Computed values

compound  case  method  remark  result
Ru(0001), with a quarter layer of O in hcp hollows (2×2)  surface O atom (bonded to Ru, and to Ti of the adsorbate; 0.8 Å above the adsorbate-free surface's top heavy atom) beside intact adsorbed TiCl4, coverage 0.99 per nm²  r2SCAN+rVV10  partly dissociated, with a bond stretched by over 18%; at best metastable, as a reacted form is lower; a bond of the surface opens  oxygen–ruthenium bond length 2.04 Å; surface–adsorbate O–Ti bond length 1.71 Å
bare (110)-oriented molybdenum surface  O atom (bonded to Ru, and to 3 Mo of the surface; one of 3 alike) of intact adsorbed RuO4, 0.89 nm⁻² coverage  r2SCAN+rVV10  partly dissociated, with a bond stretched by over 18%; at best metastable, as a reacted form is lower  oxygen–ruthenium bond length 2.08 Å; shortest O–Mo bond length to the surface 2.07 Å; O-Mo bond length to surface (max) 2.19 Å; height along the surface normal, measured from the adsorbate-free slab's topmost heavy atom 1.3 Å
Si0.5Ge0.5(100)-(2×1) with the dangling bond of every dimer atom saturated by one H  O atom (in O3Ru; bonded to Ru, and to Si of the surface) of reacted RuO4 (split into O3Ru (on Ge and Si) and O (on Si)), 0.82 nm⁻² coverage  r2SCAN+rVV10  one random arrangement of the alloy; other products may be lower  oxygen–ruthenium bond length 1.96 Å; O(adsorbate)-Si(surface) bond distance 1.62 Å; height along the surface normal, measured from the adsorbate-free slab's topmost heavy atom 1.6 Å
pristine RuO2(110)  surface O atom (bonded to 2 Ru; level with the surface's top heavy atom; one of 6 alike)  r2SCAN+rVV10  -  oxygen–ruthenium bond length 1.91 Å